Simulation summary

HSE06 hybrid DFT run on Cu2MnSiSe4 (space group Pmn21), Bi substituting for Si, 1 in 4 (remark: doubtful: it includes the strain energy of another functional's geometry) finished: substitution energy = 1.8 eV
vdW-DF-cx run on W2MoTe6 (space group P-6m2), Cr substituting for Mo, 1 in 4 (remark: doubtful: it includes the strain energy of another functional's geometry) finished: substitution energy = 0.8 eV
r2SCAN meta-GGA run on MgCdSn2As4 (space group #82), substitutional Zn impurity at the Cd site (Zn_Cd), 1 out of 8 finished: substitution energy = -0.1 eV
DFT-LDA run on Ta2V3Mo (space group #166), substitutional Cr impurity at the vanadium site (Cr_V), 1 out of 12 (remark: doubtful: it includes the strain energy of another functional's geometry) finished: substitution energy = 0.0 eV
DFT (PBEsol) run on ZnAl2O4 spinel, substitutional Se impurity at the Zn site (Se_Zn), 1 out of 4 finished: substitution energy = 5.4 eV
DFT (PBEsol) run on KBrF6 (space group #166), substitutional Cs impurity at the K site (Cs_K), 1 out of 8 finished: substitution energy = -0.2 eV
rVV10 run on Sn3O4 (space group #14), substitutional Cu impurity at the Sn site (Cu_Sn) (6-fold site), 1 out of 12 finished: substitution energy = 4.8 eV
HSE06 hybrid DFT run on InNiSn (space group F-43m), Co substituting for Ni, 1 in 8 (remark: doubtful: it includes the strain energy of another functional's geometry) finished: substitution energy = 1.2 eV